Simulation summary

Ti3O5(OH)2 (hydrogen trititanate) (C2/m, #12), holes; HSE06 + spin-orbit coupling (remark: The holes are so heavy that they may hop rather than move in bands, which the calculation assumes); thermopower S with 1e+18 carriers/cm³ at room temperature 784 uV/K; thermopower S with 1e+19 carriers/cm³ at room temperature 586 uV/K; thermopower S with 1e+20 carriers/cm³ at room temperature 388 uV/K; thermopower S with 1e+21 carriers/cm³ at room temperature 192 uV/K
TmBi (Fm-3m), electrons; hybrid DFT (HSE06); thermopower S with 1e+18 carriers/cm³ at 600 K -11 uV/K; thermopower S with 1e+19 carriers/cm³ at 600 K -11 uV/K; thermopower S with 1e+20 carriers/cm³ at 600 K -12 uV/K; thermopower S with 1e+21 carriers/cm³ at 600 K -17 uV/K
La2Si4CN6 (Pnma, #62); DFT (r2SCAN); calculated E_g 2.7 eV
C7H3N2NaO6 (P3121, #152); DFT (r2SCAN); Kurtz–Perry effective second-harmonic generation coefficient d_KP 1.46 pm/V; largest nonlinear optical coefficient d with fundamental and second harmonic polarised in the same direction 2.12 pm/V; Miller's rule coefficient Δ 0.251 pm/V
AgBi3S5 (silver bismuth sulfide) (C2/m, #12); r2SCAN + spin-orbit coupling (remark: The undoped crystal's own electrons and holes change the coefficient by 10 μV/K or more up to 10¹⁹ per cm³ at 600 K and up to 10²⁰ at 900 K, and the second set's often at heavier doping and lower temperature too. Those values, of which some even have their sign reversed, hang on the gap, and on giving electrons and holes the same relaxation time. r2SCAN usually makes a gap too narrow. HSE06 gives these bands a gap of 0.64 eV); n_i at room temperature 2.3e+16 cm^-3; n_i at 600 K 2.2e+18 cm^-3; n_i at 900 K 1.4e+19 cm^-3
ordered Hf0.875Zr0.125O2 (I-4m2, #119); DFT (r2SCAN) (remark: signs depend on the cell's orientation); SHG tensor component d31 -0.24 pm/V
ZnInAlTeSe3 (P1, #1), for T = 300 K; r2SCAN+rVV10; phononic part of the thermal conductivity for heat flow along the crystallographic a axis 5.7 W m-1 K-1; LTC along the b-axis 5.6 W m-1 K-1; LTC along the c-axis 6.0 W m-1 K-1
Al2GeO (I-42d, #122), electrons; HSE06 + spin-orbit coupling; thermopower S with 1e+18 carriers/cm³ at room temperature 11 uV/K; thermopower S with 1e+19 carriers/cm³ at room temperature 9 uV/K; thermopower S with 1e+20 carriers/cm³ at room temperature -15 uV/K; thermopower S with 1e+21 carriers/cm³ at room temperature -15 uV/K
KLi6BiO6 (potassium lithium bismuth oxide) (R-3m, #166), for T = 600 K; DFT (r2SCAN); a-axis lattice thermal conductivity of a single 100 nm grain 2.8 W m-1 K-1; κ_L ∥ b (within one 100 nm grain) 2.8 W m-1 K-1; phonon thermal conductivity in the c direction inside one 100 nm grain 3.3 W m-1 K-1
Pb2ZrF8 (Pnma); DFT (r2SCAN) (remark: has imaginary modes; without LO-TO splitting); top zone-centre optical mode 551 cm-1
USb2O6 (C2/m, #12), for T = 600 K; r2SCAN+rVV10; median v_g of heat-carrying phonons along the κ_max direction 2.1 km s⁻¹; median lifetime of heat-carrying phonons along the direction of highest thermal conductivity 2.9 ps
Zr6C3N2 (C2/m, #12); DFT (r2SCAN); root-mean-square displacement of Zr along one axis at 298 K 0.052 Å; root-mean-square displacement of C along one axis at 298 K 0.062 Å; root-mean-square displacement of N along one axis at 298 K 0.063 Å
La2MnN3 (lanthanum manganese nitride) (Immm, #71); DFT (r2SCAN); root-mean-square displacement of La along one axis at 298 K 0.066 Å; root-mean-square displacement of Mn along one axis at 298 K 0.068 Å; root-mean-square displacement of N along one axis at 298 K 0.083 Å
Mg6Se5S (C2/m, #12); DFT (r2SCAN); energy above the ground-state hull 16 meV/atom; atomisation energy per atom 3.65 eV per atom; ρ_calc 3.96 g/cc
TiVO3 (R-3); r2SCAN+U; rms displacement of Ti along c at 298 K 0.063 Å; √⟨u_⊥c²⟩ of Ti at 298 K 0.062 Å; rms displacement of V along c at 298 K 0.059 Å; √⟨u_⊥c²⟩ of V at 298 K 0.062 Å; rms displacement of O along c at 298 K 0.072 Å; √⟨u_⊥c²⟩ of O at 298 K 0.070 Å
double perovskite Sr2CaTeO6, electrons; r2SCAN + spin-orbit coupling; thermopower S with 1e+18 carriers/cm³ at 600 K -504 uV/K; thermopower S with 1e+19 carriers/cm³ at 600 K -308 uV/K; thermopower S with 1e+20 carriers/cm³ at 600 K -135 uV/K; thermopower S with 1e+21 carriers/cm³ at 600 K -74 uV/K
Zn4B6O12S (I-43m, #217), electrons; HSE06 + spin-orbit coupling; thermopower S with 1e+18 carriers/cm³ at room temperature -407 uV/K; thermopower S with 1e+19 carriers/cm³ at room temperature -216 uV/K; thermopower S with 1e+20 carriers/cm³ at room temperature -71 uV/K
BaGaGeH (P3m1, #156); DFT (r2SCAN); V/N 21 Å³/atom
Ga2TeSe2 (I41md); r2SCAN + spin-orbit coupling; n_i at 900 K 1e+15 cm^-3
NiSi2 (Fm-3m), Si 2p core level, reference: silicon, in space group 227; DFT (r2SCAN); binding energy with respect to E_F 99.98 eV; core-level ΔE_b 1.19 eV; initial-state contribution to the binding energy shift 1.64 eV; final-state relaxation component of ΔBE -0.45 eV
beta-germanium disulfide (P21/c, #14), electrons; r2SCAN + spin-orbit coupling; thermopower S with 1e+18 carriers/cm³ at 900 K -654 uV/K; thermopower S with 1e+19 carriers/cm³ at 900 K -456 uV/K; thermopower S with 1e+20 carriers/cm³ at 900 K -259 uV/K; thermopower S with 1e+21 carriers/cm³ at 900 K -82 uV/K
MgGa2Se4 (magnesium gallium selenide) (I-4, #82), holes; HSE06 + spin-orbit coupling; maximum power factor divided by relaxation time at room temperature 10 ×10¹⁰ W/(m K² s); maximum power factor divided by relaxation time at 600 K 28 ×10¹⁰ W/(m K² s); maximum power factor divided by relaxation time at 900 K 43 ×10¹⁰ W/(m K² s)
MgCuP (magnesium copper phosphide) (Pnma, #62), electrons; HSE06 + spin-orbit coupling; thermopower S with 1e+18 carriers/cm³ at room temperature -403 uV/K; thermopower S with 1e+19 carriers/cm³ at room temperature -212 uV/K; thermopower S with 1e+20 carriers/cm³ at room temperature -67 uV/K
ZnP4 (zinc tetraphosphide) (P41212, #92); DFT (r2SCAN); percent a-axis strain at 1% volumetric strain 0.34; Δc/c (%) per 1% ΔV/V 0.31